Ag8Te3Se (P1) | DFT (r2SCAN) | electron effective mass at 18° from the c axis: 0.13 m0 | electron mass 27° off the a-axis: 0.31 m0 | electron effective mass at 19° from [1−10]: 0.49 m0
YMo3B7 (Pnma) | DFT (r2SCAN) | DOS at EF: 0.24 per eV per atom
AgScSnTe3 (No. 63) | r2SCAN+rVV10 | formation enthalpy: -0.64 eV atom⁻¹
Sr2CaLaSe4 (No. 10) | r2SCAN+rVV10 | σ_abs/V for a small spherical nanoparticle in water at λ = 400–700 nm: 2.3 μm²/μm³ | σ_abs/V for a small spherical nanoparticle in water at λ = 700–1350 nm: 21 μm²/μm³
La2Ag2Sn (No. 127), 119Sn Mössbauer spectroscopy | DFT (r2SCAN) | Sn IS vs. CaSnO3 or SnO2: 1.83 mm/s | ΔEQ(Sn): 0.76 mm/s | zz component of the Sn electric-field-gradient tensor in its principal axis system: -9.16 ×10²¹ V/m² | η of the EFG at Sn: 0.00
La(OH)Se (P21/m) | r2SCAN shifted to the HSE06 gap | direct absorption onset at α = 1 μm⁻¹: 3.63 eV | calculated energy difference ΔE (absorption onset minus band gap): 0.33 eV | direct absorption onset at α = 10 μm⁻¹: 3.90 eV | α_dir(589 nm): 0.00 per μm | ideal solar cell efficiency for a 0.5 μm thick absorber with direct absorption only: 0.7 %
MgCu4P3 (No. 123) | DFT (r2SCAN) | NN P–P separation: 2.20 angstrom | NN Cu–P separation: 2.30 angstrom | NN Mg–P separation: 2.95 angstrom
SrCaAl4 (No. 216) | DFT (r2SCAN) | unscreened plasma energy of the conduction electrons: 5.56 eV | lowest plasmon energy ħω_pl: 12.84 eV | LSPR quality factor −ε′/ε″ (λ = 633 nm): 0.43 | solar absorptance αs (opaque): 34 % | daylight transmission at 10 nm thickness: 29 % | mean imaginary part of the interband dielectric function from 800 to 2500 nm: 31
stannous iodide (SnI2) (No. 12) | r2SCAN+rVV10 | single-crystal elastic constant C11: 24.8 GPa | single-crystal elastic constant C12: 13.9 GPa | single-crystal elastic constant C13: 14.6 GPa | single-crystal elastic constant C22: 35.5 GPa | single-crystal elastic constant C23: 14.6 GPa | single-crystal elastic constant C33: 24.0 GPa
Cs2KBP2 (No. 12) | r2SCAN+rVV10 shifted to the HSE06 gap | zero-frequency electronic refractive index: 2.13 | high-frequency dielectric constant: 4.54 | index of refraction at 589 nm: 2.36 | long-wavelength birefringence: 0.278 | Δn(589 nm): 0.456 | direct absorption onset at α = 1 μm⁻¹: 2.73 eV
RbCuAu2S2 (No. 12) | hybrid DFT (HSE06) | calculated electronic band gap: 1.97 eV
ZrNi2Zn (No. 194) | DFT (r2SCAN) | bulk modulus K: 158 GPa